{"compound": "gas-phase dissociative ionization e⁻ + AlCl3(PMe3) → AlCl2(PMe3)⁺ + Cl + 2 e⁻", "method": "B2GP-PLYP-D3(BJ)//ωB97X-D3(BJ)", "remark": "not checked against measurements", "thermodynamic threshold (T = 0 K) [eV]": 10.86}
{"compound": "the gas-phase dissociative ionization e⁻ + FeO(OH)2 → FeO(OH)⁺ + OH + 2 e⁻", "method": "ωB97M-V//ωB97X-D3(BJ)", "remark": "not checked against measurements", "thermodynamic threshold (T = 0 K) [eV]": 12.55}